crystal & system & theory & remark & defect energy offset between the two domains, magnitude [eV] \\
\hline
yttrium replacing hafnium paired with a vacancy of oxygen at the 180-degree domain wall on (010) in polar orthorhombic (Pca21) Hf$_{0.5}$Zr$_{0.5}$O$_2$ & with the tetragonal pattern kept and the polar layers in register, cations ordered in planes that alternate along c, charge +1, defect at (0, 0, 0) and (-0.25, -0.25, -0.25) of the non-polar parent's cell, 3-fold O site, one defect per 53 Å² of wall & HSE06 on r2SCAN+rVV10 geometries & not checked against measurements; uncorrected for its images' field, which can attract the wall; the defect changes its form as the wall passes & 0.083 \\
proton bound to O at the head-to-tail 90° domain wall on (011) in polar orthorhombic (Pca21) HfO2 & a twin that exchanges b and c, by the operation (a,c,b), charge +1, defect at (0.25, 0.75, 0.75) of the non-polar parent's cell, 3-fold O site, one defect per 74 Å² of wall & r2SCAN on r2SCAN+rVV10 geometries & not checked against measurements; the periodic cell distorts the wall's potential step; uncorrected for its images' field, which can attract the wall & 0.003 \\
substitutional zirconium at the Hf site in the 180° polarization domain wall lying on (100) in Pca2_1 HfO$_2$ & with the tetragonal pattern kept and the polar layers in register, charge 0, defect at (0, 0, 0) of the non-polar parent's cell, one defect per 51 Å² of wall & HSE06 on r2SCAN+rVV10 geometries & not checked against measurements & 0.001 \\
strontium replacing hafnium paired with a vacancy of oxygen at the 180-degree domain wall on (010) in polar orthorhombic (Pca21) HfO$_2$ & with the tetragonal pattern kept and the polar layers in register, charge 0, defect at (0, 0, 0) and (0.25, -0.25, -0.25) of the non-polar parent's cell, 3-fold O site, one defect per 53 Å² of wall & r2SCAN on r2SCAN+rVV10 geometries & not checked against measurements; the defect's form is only metastable; the defect changes its form as the wall passes & 0.396 \\
substitutional aluminum at the Hf site in the 180° polarization domain wall lying on (010) in Pca2_1 Hf$_{0.5}$Zr$_{0.5}$O$_2$ & with the tetragonal pattern kept and the polar layers in register, cations ordered in planes that alternate along c, charge -1, defect at (0, 0, 0) of the non-polar parent's cell, one defect per 53 Å² of wall & r2SCAN on r2SCAN+rVV10 geometries & not checked against measurements; uncorrected for its images' field, which can attract the wall & 0.000 \\
substitutional tantalum at the Hf site in the 180° polarization domain wall lying on (100) in Pca2_1 HfO$_2$ & with the tetragonal pattern kept and the polar layers in register, charge +1, defect at (0, 0, 0) of the non-polar parent's cell, one defect per 51 Å² of wall & PBEsol on r2SCAN+rVV10 geometries & not checked against measurements; uncorrected for its images' field, which can attract the wall & 0.003 \\
Hf-site Al at the (011) head-to-tail 90° domain boundary in ferroelectric Pca21 HfO$_2$ & a twin that exchanges b and c, by the operation (a,c,b), charge -1, defect at (0.5, 0.5, 0) of the non-polar parent's cell, one defect per 74 Å² of wall & PBEsol on r2SCAN+rVV10 geometries & not checked against measurements; the two domains differ here, though by symmetry they shouldn't; the periodic cell distorts the wall's potential step; uncorrected for its images' field, which can attract the wall & 0.030 \\
substitutional nitrogen at the O site in the 180° polarization domain wall lying on (100) in Pca2_1 Hf$_{0.5}$Zr$_{0.5}$O$_2$ & with the tetragonal pattern reversed and the polar layers in register, cations ordered in planes that alternate along c, charge -1, defect at (0.25, 0.25, 0.25) of the non-polar parent's cell, 4-fold O site, one defect per 51 Å² of wall & PBEsol on r2SCAN+rVV10 geometries & not checked against measurements; uncorrected for its images' field, which can attract the wall & 0.007 \\
wurtzite AlN with P replacing N at the 180° domain wall on (21-30) & an IDB* with a kink every 2½ cells, whose step moves those kinks, charge 0, one defect per 82 Å² of wall & r2SCAN+rVV10 & not checked against measurements & 0.000 \\
V_O at the 180° (100) domain wall in orthorhombic Pca2_1 HfO$_2$ & with the tetragonal pattern reversed and the polar layers in register, charge +2, defect at (0.25, 0.75, 0.25) of the non-polar parent's cell, 3-fold O site, one defect per 51 Å² of wall & LDA on r2SCAN+rVV10 geometries & not checked against measurements; uncorrected for its images' field, which can attract the wall & 0.001 \\
Ba in place of Al at the 180° domain wall on (10-10) in wurtzite AlN & the zigzag inversion boundary IDB*, charge -1, one defect per 93 Å² of wall & r2SCAN on r2SCAN+rVV10 geometries & not checked against measurements; uncorrected for its images' field, which can attract the wall & 0.000 \\
Y in place of Hf paired with a vacancy of O at the 180° domain wall on (100) in polar orthorhombic (Pca21) HfO2 & with the tetragonal pattern kept and the polar layers in register, charge +1, defect at (0, 0, 0) and (0.25, -0.25, -0.25) of the non-polar parent's cell, 3-fold O site, one defect per 51 Å² of wall & HSE06 on r2SCAN+rVV10 geometries & not checked against measurements; uncorrected for its images' field, which can attract the wall & 0.206 \\
N in place of O at the head-to-tail 90° domain wall on (011) in polar orthorhombic (Pca21) HfO2 & a twin that exchanges b and c, by the operation (a,c,b), charge -1, defect at (0.25, 0.75, 0.25) of the non-polar parent's cell, O site 3-fold in one domain and 4-fold in the other, one defect per 74 Å² of wall & PBEsol on r2SCAN+rVV10 geometries & not checked against measurements; the periodic cell distorts the wall's potential step; uncorrected for its images' field, which can attract the wall & 0.368 \\
wurtzite AlN with Mg replacing Al at the 180° domain wall on (21-30) & an IDB* with a kink every 2½ cells, whose step moves those kinks, at -2% biaxial strain across the polar axis, charge -1, one defect per 81 Å² of wall & PBEsol on r2SCAN+rVV10 geometries & not checked against measurements; uncorrected for its images' field, which can attract the wall & 0.000 \\
lanthanum replacing hafnium paired with a vacancy of oxygen at the 180-degree domain wall on (010) in polar orthorhombic (Pca21) Hf$_{0.5}$Zr$_{0.5}$O$_2$ & with the tetragonal pattern kept and the polar layers in register, cations ordered in planes that alternate along c, charge +1, defect at (0, 0, 0) and (-0.25, -0.25, -0.25) of the non-polar parent's cell, 3-fold O site, one defect per 53 Å² of wall & LDA on r2SCAN+rVV10 geometries & not checked against measurements; the defect's form is only metastable; uncorrected for its images' field, which can attract the wall; the defect changes its form as the wall passes & 0.318 \\
substitutional aluminum at the Zr site in the 180° polarization domain wall lying on (100) in Pca2_1 ZrO$_2$ & with the tetragonal pattern reversed and the polar layers in register, charge -1, defect at (0, 0, 0) of the non-polar parent's cell, one defect per 51 Å² of wall & PBEsol on r2SCAN+rVV10 geometries & not checked against measurements; uncorrected for its images' field, which can attract the wall & 0.006 \\